Calculated properties

monoclinic HfO$_{2}$ (space group P2$_{1}$/c, no. 14), defect pair of an indium-on-hafnium substitution and a calcium-on-hafnium substitution by DFT-HSE06 (remark: the host may rearrange around Ca_Hf–In_Hf(0); the host may rearrange around Ca_Hf(0); the host may rearrange around In_Hf(+1)) -> E$_{bind}$ (Fermi level at the host's own trapped hole's level, energy cost of separating the pair) 0.67 eV